Computed values

| Compound | Space group | Functional | Result |
|---|---|---|---|
| perovskite BaZrS3 | Pnma | r2SCAN+rVV10 | percent a-axis strain at 1% volumetric strain 0.36; percent change in lattice parameter b per 1% change in volume 0.29; percent c-axis strain at 1% volumetric strain 0.35 |
| Pt$_{2}$BaS$_{3}$ | No. 92 | DFT-r2SCAN | percent a-axis strain at 1% volumetric strain 0.40; percent c-axis strain at 1% volumetric strain 0.20 |
| FeB-type NiY | - | DFT-r2SCAN | percent a-axis strain at 1% volumetric strain 0.42; percent change in lattice parameter b per 1% change in volume 0.15; percent c-axis strain at 1% volumetric strain 0.43 |
| mitrofanovite Pt$_{3}$Te$_{4}$ | No. 166 | r2SCAN+rVV10 | percent a-axis strain at 1% volumetric strain 0.11; percent c-axis strain at 1% volumetric strain 0.78 |
| strontium vanadate chlorapatite (V$_{3}$Sr$_{5}$O$_{12}$Cl) | - | DFT-r2SCAN | percent a-axis strain at 1% volumetric strain 0.49; percent c-axis strain at 1% volumetric strain 0.01 |
| palmierite-type Nb$_{2}$Ba$_{3}$O$_{8}$ | - | DFT-r2SCAN | percent a-axis strain at 1% volumetric strain 0.46; percent c-axis strain at 1% volumetric strain 0.08 |
| SnCu$_{2}$O$_{3}$ | No. 44 | DFT-r2SCAN | percent a-axis strain at 1% volumetric strain -0.22; percent change in lattice parameter b per 1% change in volume -0.12; percent c-axis strain at 1% volumetric strain 1.33 |
| Cu2HgSiSe4 | Pmn21 | DFT-r2SCAN | percent a-axis strain at 1% volumetric strain 0.34; percent change in lattice parameter b per 1% change in volume 0.38; percent c-axis strain at 1% volumetric strain 0.29 |
| EuHgSn | P63mc | DFT-r2SCAN | percent a-axis strain at 1% volumetric strain 0.21; percent c-axis strain at 1% volumetric strain 0.58 |
| SrGe$_{4}$O$_{9}$ | No. 150 | DFT-r2SCAN | percent a-axis strain at 1% volumetric strain 0.39; percent c-axis strain at 1% volumetric strain 0.23 |
| MnMgGe | No. 129 | DFT-r2SCAN | percent a-axis strain at 1% volumetric strain 0.36; percent c-axis strain at 1% volumetric strain 0.28 |
| NH$_{4}$LaS$_{2}$O$_{8}$ | No. 11 | DFT-r2SCAN | percent a-axis strain at 1% volumetric strain 0.27; percent change in lattice parameter b per 1% change in volume 0.33; percent c-axis strain at 1% volumetric strain 0.47 |
| HgMoO4 | C2/c | DFT-r2SCAN | percent a-axis strain at 1% volumetric strain -0.09; percent change in lattice parameter b per 1% change in volume 0.69; percent c-axis strain at 1% volumetric strain 0.24 |
| Nb$_{3}$SnS$_{6}$ | No. 193 | DFT-r2SCAN | percent a-axis strain at 1% volumetric strain 0.24; percent c-axis strain at 1% volumetric strain 0.52 |
| Zn$_{2}$GeSiN$_{4}$ | No. 82 | DFT-r2SCAN | percent a-axis strain at 1% volumetric strain 0.34; percent c-axis strain at 1% volumetric strain 0.32 |
| IrRu$_{3}$O$_{8}$ | No. 71 | DFT-r2SCAN | percent a-axis strain at 1% volumetric strain 0.19; percent change in lattice parameter b per 1% change in volume 0.42; percent c-axis strain at 1% volumetric strain 0.40 |
| CaCrO4 | I41/amd | DFT-r2SCAN | percent a-axis strain at 1% volumetric strain 0.40; percent c-axis strain at 1% volumetric strain 0.20 |
| Ru$_{3}$Mo | No. 25 | DFT-r2SCAN | percent a-axis strain at 1% volumetric strain 0.36; percent change in lattice parameter b per 1% change in volume 0.30; percent c-axis strain at 1% volumetric strain 0.35 |
| beta-Zr$_{2}$O$_{9}$P$_{2}$ | - | DFT-r2SCAN | percent a-axis strain at 1% volumetric strain 0.45; percent change in lattice parameter b per 1% change in volume 0.30; percent c-axis strain at 1% volumetric strain 0.26 |
| Ni$_{3}$La$_{4}$O$_{8}$ | No. 139 | r2SCAN+U | percent a-axis strain at 1% volumetric strain 0.27; percent c-axis strain at 1% volumetric strain 0.46 |
| HfSiO$_{4}$ | No. 141 | DFT-r2SCAN | percent a-axis strain at 1% volumetric strain 0.39; percent c-axis strain at 1% volumetric strain 0.22 |
| trigonal Cs$_{3}$Sb$_{2}$Cl$_{9}$ | No. 164 | r2SCAN+rVV10 | percent a-axis strain at 1% volumetric strain 0.39; percent c-axis strain at 1% volumetric strain 0.23 |
| α-Sr3(PO4)2 | R-3m | DFT-r2SCAN | percent a-axis strain at 1% volumetric strain 0.36; percent c-axis strain at 1% volumetric strain 0.29 |
| CrMnY$_{2}$O$_{6}$ | No. 14 | r2SCAN+U | percent a-axis strain at 1% volumetric strain 0.35; percent change in lattice parameter b per 1% change in volume 0.32; percent c-axis strain at 1% volumetric strain 0.31 |
| Y-124 (Cu$_{4}$YBa$_{2}$O$_{8}$) | - | DFT-r2SCAN | percent a-axis strain at 1% volumetric strain 0.10; percent change in lattice parameter b per 1% change in volume 0.54; percent c-axis strain at 1% volumetric strain 0.36 |
| BaTb2PdO5 | P4/mbm, no. 127 | DFT-r2SCAN | percent a-axis strain at 1% volumetric strain 0.36; percent c-axis strain at 1% volumetric strain 0.28 |
| GaFe$_{5}$ | No. 65 | DFT-r2SCAN | percent a-axis strain at 1% volumetric strain 0.25; percent change in lattice parameter b per 1% change in volume 0.24; percent c-axis strain at 1% volumetric strain 0.51 |
| Y$_{2}$BaO$_{2}$ | No. 139 | r2SCAN+rVV10 | percent a-axis strain at 1% volumetric strain 0.28; percent c-axis strain at 1% volumetric strain 0.45 |
| orthorhombic SnTi$_{3}$ | - | DFT-r2SCAN | percent a-axis strain at 1% volumetric strain 0.32; percent change in lattice parameter b per 1% change in volume 0.37; percent c-axis strain at 1% volumetric strain 0.31 |
| Sb3AsS6 | P21/m | r2SCAN+rVV10 | percent a-axis strain at 1% volumetric strain 0.29; percent change in lattice parameter b per 1% change in volume 0.11; percent c-axis strain at 1% volumetric strain 0.65 |
| Al$_{3}$Pt$_{2}$ | No. 164 | DFT-r2SCAN | percent a-axis strain at 1% volumetric strain 0.35; percent c-axis strain at 1% volumetric strain 0.31 |
| Ga$_{7}$InN$_{8}$ | No. 8 | DFT-r2SCAN | percent a-axis strain at 1% volumetric strain 0.32; percent change in lattice parameter b per 1% change in volume 0.34; percent c-axis strain at 1% volumetric strain 0.33 |